Calculated properties

DFT (PBEsol) gives orthorhombic Br3KTl2 (space group Immm) an atomic volume of 35 Å^3/atom. DFT (PBEsol) gives triclinic AsB3InPSb2 (space group P1) an atomic volume of 18 Å^3/atom. PET-OMAD-S (machine-learned potential) predicts that rhombohedral CoHfNiSi3 (space group R3m) (-0.5% equibiaxial strain in (0001)) has an atomic volume of 14 Å^3/atom. r2SCAN+D4+SOC predicts that AgSbSe (space group C2/m) has an atomic volume of 25 Å^3/atom.